Pd2CrO6 in C2/m, monoclinic
functional: rVV10
mean atomic volume: 12 Å^3/atom

InAlSe3 in Cmc21, neutral In-on-Al antisite, 30-atom cell, from the pure elements
functional: r2SCAN+D3(BJ)
E_form: 0.9 eV

Zn4AuPt3(110) slab in P4/mmm, tetragonal, 4.0 Å thick layer
functional: HISS
WF: 4.7 eV

MgTiN2 in R-3m, (11-20) surface, 7.5 Å film
functional: HSE06 hybrid DFT
calculated min. direct gap: 1.613 eV

Rb4BeP2, (11-20) film, about 9 Å thick (on the ordered crystal's own axes), with Cd for the outermost Be
functional: HSE06 hybrid DFT
ionisation energy: 2.9 eV

MoW6Nb in P4/mmm, tetragonal, Sc_Nb, 1 out of 4
functional: HSE06 hybrid DFT
mean density of states in a window of roughly ±0.4 eV centred on E_F: 0.328 states/eV per atom

Ag3Au2(001) slab in C2/m, monoclinic, 13.6 Å thick layer
functional: HSE06 hybrid DFT
WF: 4.1 eV

ordered Mg0.5Cd0.5ZnSiO4 in Pm, monoclinic
functional: vdW-DF
electron effective mass m*: 0.33 m₀

Al3PtCo2Zr3 in P-62m, hexagonal
functional: DFT (PBEsol)
ΔE_f: -0.7 eV/atom

Ni2SrSi2 in I4/mmm, tetragonal
functional: MACE-MPA-0 (machine-learned potential)
mean atomic volume: 17 Å^3/atom

MgZnGa in P-6m2, (11-20) surface, 10.8 Å film
functional: HSE06 hybrid DFT
mean density of states in a window of roughly ±0.2 eV centred on E_F: 0.381 states/eV per atom

TiTaP2 in Pc, monoclinic
functional: SOGGA
remark: doubtful: it includes the strain energy of another functional's geometry
ΔE_f: -1.1 eV/atom

ZrTi3V2C6 in C2/m, (100) surface, 13.7 Å film
functional: MACE-MPA-0 (machine-learned potential)
specific surface energy: 3.0 J/m²

Ir3Fe2(10-11) slab in R-3m, rhombohedral, 6.9 Å thick layer
functional: DFT (PBEsol)
mean density of states in a window of roughly ±0.2 eV centred on E_F: 1.264 states/eV per atom
spin polarization ratio near the Fermi energy: -5.26 %
highest spin moment of any atom: 2.741 μ_B

La3ScZn4 in P4/mmm, (110) surface, 9.8 Å film
functional: r2SCAN meta-GGA
mean density of states in a window of roughly ±0.2 eV centred on E_F: 1.091 states/eV per atom

Pd5AgPt2Mg4 in C2/m, monoclinic
functional: r2SCAN meta-GGA
Pd–neighbour distance averaged over the 12 closest atoms: 2.813 Å
Ag–neighbour distance averaged over the 12 closest atoms: 2.796 Å

B2 TlSm, V_Sm^{×}, 32-atom supercell, Sm-rich conditions
functional: r2SCAN meta-GGA
remark: doubtful: the cell isn't fully relaxed
E_form: 3.7 eV

TaTiC2 in I41/amd, tetragonal, O_C, 1 out of 16
functional: DFT-LDA
mean density of states in a window of roughly ±0.4 eV centred on E_F: 0.279 states/eV per atom

PbRhCe(10-10) slab in P-62m, hexagonal, 13.1 Å thick layer
functional: DFT (PBEsol)
mean density of states in a window of roughly ±0.2 eV centred on E_F: 2.050 states/eV per atom
spin polarization ratio near the Fermi energy: 42.34 %
highest spin moment of any atom: 0.635 μ_B

AlTa2Zr2C3 in P3m1, trigonal, Al_Ta^{×} (site 4 of 4), 48-atom supercell, elemental reference states
functional: HSE06 hybrid DFT
remark: doubtful: it includes the strain energy of another functional's geometry
E_form: 2.8 eV

Zn7S4Te3 in R3m, rhombohedral, V_Zn^{×} (site 3 of 7), 42-atom supercell, elemental reference states
functional: r2SCAN meta-GGA
E_form: 3.8 eV

ordered CaAl1.5Ga2.5 in C222, orthorhombic
functional: optB88-vdW
mean density of states in a window of roughly ±0.4 eV centred on E_F: 0.299 states/eV per atom

NiBiF6 in R-3, rhombohedral, Cd_Ni, 1 out of 4
functional: HSE06 hybrid DFT
remark: doubtful: the cells may differ in a second way, such as a distortion that only some of them made, so their differences needn't come from the stated change
highest spin moment of any atom: 0.909 μ_B

TiW2SiC4 in P3m1, trigonal, N_C (next to 4 W), 1 out of 16
functional: r2SCAN+rVV10
remark: doubtful: it includes the strain energy of another functional's geometry
substitution energy E_sub: -1.3 eV